## Ge, C–N defect pair (C_Ge–N_Ge), at the measured lattice, charge 0, spin 1/2, about C3v symmetry, nucleus: Ge with 1 C at 1.99 Å and 3 Ge at 2.47 to 2.50 Å, 1.99 Å from the atom with the most spin, mean of 3 alike
HSE results
remark: the isotropic part lacks core polarization
isotropic ⁷³Ge hyperfine coupling a: 13.2 MHz
axial ⁷³Ge hyperfine coupling b (A∥ = a + 2b): -0.52 MHz